DFT results

Formula, Space group, Functional, Volume [Å³ per atom]
cubic La3RuSn, "Pm-3m, No. 221", PET-OMat-S (machine-learned potential), 32.5